decomposition step of surface-bound cyclic CCH2CH2CHCHCHCH2CH to cyclic CCH2CH2CCHCH2CHCH plus adsorbed H on Ir(100) | harmonic transition-state theory on r2SCAN+rVV10//rev-vdW-DF2 (remark: the same calculation in rev-vdW-DF2 missed its lab check on barriers) | 200 °C forward rate constant, log10(k/s⁻¹) 10.6 | 300 °C forward rate constant, log10(k/s⁻¹) 10.9 | 400 °C forward rate constant, log10(k/s⁻¹) 11.2 | common logarithm of the rate constant of the back reaction in s⁻¹ per site, at 300 °C and unit coverages 4.6
the reaction MoCp(CO)2(NO)* → MoCp(CO)(NO)* + CO* on Mo(111) | harmonic transition-state theory on r2SCAN+rVV10//rev-vdW-DF2 (remark: the same calculation in rev-vdW-DF2 missed its lab check on barriers; an adsorbate's ring lies on the surface, and has nearly left its metal; it probably has a faster way to split) | 200 °C forward rate constant, log10(k/s⁻¹) 11.8 | 300 °C forward rate constant, log10(k/s⁻¹) 12.0 | 400 °C forward rate constant, log10(k/s⁻¹) 12.2
RhH(PF3)4* → Rh(PF3)4* + H* on Rh(111) precovered with 5.7 NH/nm², simulation cell of 1.57 nm² in the surface plane | harmonic transition-state theory on r2SCAN+rVV10//rev-vdW-DF2 (remark: the same calculation in rev-vdW-DF2 missed its lab check on clean surfaces' barriers; an adsorbed state may be short-lived; the slab's lower magnetic state isn't used; may be too fast, as any rise to the separated fragments isn't counted) | 200 °C forward rate constant, log10(k/s⁻¹) 12.4 | 300 °C forward rate constant, log10(k/s⁻¹) 12.5 | 400 °C forward rate constant, log10(k/s⁻¹) 12.6
the reaction HCOOH* → CHOH* + O* on Ru(10-15) precovered with 1.2 dmpd per nm², 1.69 nm² cell, dmpd: 2,4-dimethylpentadienyl | harmonic transition-state theory on RPBE//rev-vdW-DF2 | 200 °C forward rate constant, log10(k/s⁻¹) 4.9 | 300 °C forward rate constant, log10(k/s⁻¹) 6.3 | 400 °C forward rate constant, log10(k/s⁻¹) 7.3 | common logarithm of the rate constant of the back reaction in s⁻¹ per site, at 300 °C and unit coverages -0.4
reaction Al(EtCp)Cl2* → AlCl2* + (EtCp)* on Al-terminated NiAl(100) | harmonic transition-state theory on r2SCAN+rVV10//rev-vdW-DF2 (remark: the same calculation in rev-vdW-DF2 missed its lab check on barriers; an adsorbate's ring lies on the surface, and has nearly left its metal) | 200 °C forward rate constant, log10(k/s⁻¹) 11.8 | 300 °C forward rate constant, log10(k/s⁻¹) 11.9 | 400 °C forward rate constant, log10(k/s⁻¹) 12.0